Calculated properties

one Mo atom adsorbed on two Cu monolayers grown pseudomorphically on Ir(111) | r²SCAN+rVV10 (remark: functionals disagree on its spin; the added element's arrangement is assumed) | minimum adatom–Cu distance at the TS of the lowest-barrier hop: 2.52 angstrom | height above the topmost atom of the clean surface at the saddle point of the lowest-barrier hop: 1.92 angstrom | q$_{Bader}$(TS), lowest-barrier hop: 0.33 e | magnitude of the Hirshfeld atomic spin population N↑ − N↓ of the adatom at the easiest hop's saddle point: 4.17 μB
Rh/Cu(111) (single adatom) | r²SCAN+rVV10 (remark: functionals disagree on its spin) | minimum adatom–Cu distance at the TS of the lowest-barrier hop: 2.37 angstrom | height above the topmost atom of the clean surface at the saddle point of the lowest-barrier hop: 1.84 angstrom | q$_{Bader}$(TS), lowest-barrier hop: -0.13 e | magnitude of the Hirshfeld atomic spin population N↑ − N↓ of the adatom at the easiest hop's saddle point: 1.13 μB
a single Cu adatom on Mo(110) with Cu in a quarter of its top layer | r²SCAN+rVV10 (remark: the added element's arrangement is assumed) | shortest interatomic distance to Cu at the equilibrium adsorption site (lowest in energy): 2.34 angstrom | Δz from the clean surface's topmost atom, at the most stable binding site: 1.68 angstrom | atoms-in-molecules (AIM) charge at the lowest-energy site: -0.25 e | abs(μ$_{spin}$) on the adatom (Hirshfeld, lowest site): 0.00 μB